At the r2SCAN on HSE06 geometries level, In on Hf's site next to interstitial H in monoclinic HfO2 (space group P21/c) (charge +1, spin 1/2, about C1 symmetry, nucleus: O with 2 Hf at 2.07 to 2.11 Å and 1 O at 2.32 Å, with the most spin) shows an oxygen-17 quadrupole coupling constant (QCC) of -10.2 MHz and a spin density integrated over the atom's Voronoi cell of 0.566 electrons. According to r2SCAN with semicore states, an O atom (bonded to 2 In and 2 Ga at 1.88 to 2.35 Å) in amorphous indium-gallium oxide (1:1 In:Ga) (quenched, defect-free, sample ID 6) (remark: such values missed their lab check; a learned potential made the glass) has a ¹⁷O C_Q of -2.12 MHz.